{"compound": "fourfold-coordinated vacancy adjacent to one Sc dopant in polar HfO₂ at Δμ(O) = −2.6 eV", "method": "VASP (HSE06 single points, Freysoldt)", "remark": "Fermi level 2 eV below the conduction edge", "formation energy [eV]": 3.02}
{"compound": "Tl₃BiO₃", "space_group": "#8", "method": "r²SCAN+rVV10", "magnetic moment [μB/atom]": 0.00}
{"compound": "dimer configuration with oxygen bridging F–Si on the left and Si(NH)–H on the right", "method": "r²SCAN ΔSCF with a full core hole", "O 1s shift [eV]": -0.55, "Si 2p shift of the right atom [eV]": 1.37}
{"compound": "NiAs-type MgSe", "space_group": "#194", "method": "DFT-HSE06", "computed least direct gap [eV]": 3.46, "experiment": "MgSe (zinc blende, F-43m): band gap 4.05 eV (300 K)"}
{"compound": "La₃In", "space_group": "#225", "system": "(110) surface plane", "method": "DFT-PBE", "surface energy [J/m2]": 0.56}
{"compound": "Pt/Co3/Pd1/Ag1", "method": "DFT-PBEsol", "strain energy of magnet and cap [J/m²]": 2.51}
{"compound": "Tl-doped SnSe (10^18.5 cm⁻³) grown at 360 °C with an anion share of 1", "method": "VASP (PBEsol with hybrid band edges)", "remark": "in holes, at the solubility limit", "log10 of the doping limit per cm³": 20.16}
{"compound": "Ba₂RhIr₃", "space_group": "#166", "system": "(101̄1) surface plane, alternative slab cut", "method": "DFT-r2SCAN", "surface energy [J/m2]": 0.91}